Compound & System & Theory & Remark & Tensile surface stress along the 9.17 Å in-plane lattice vector (compression negative) [N/m] & Transverse surface stress (90° to the 9.17 Å cell axis, tensile > 0) [N/m] & Unsigned shear surface stress along the cell's 9.17 Å side [N/m] \\
\hline
unsupported 10-cation-layer slab model of the rutile (P42/mnm) TiO$_2$ (001) surface & 2×2 cell, with 2 × (O replaced by 2 Cl) on each face per 84 Å² cell & r2SCAN+rVV10 & not checked against measurements & -1.24 & -1.22 & 0.08 \\